First-principles data

Sb2SSeTe, neutral Se-on-S antisite (site 2 of 2) in a sheet, 20-atom cell by DFT (PBEsol) => ionization energy 5.06 eV
VSe2, sheet by optPBE-vdW => ionization energy 5.62 eV